According to r2SCAN meta-GGA, orthorhombic YGe₃ (space group Cmcm) (+2% biaxial strain in the (100) plane) has a longest distance from Y to its first shell of neighbours of 3.284 Å and a strain normal to the (100) plane of -1.377 %.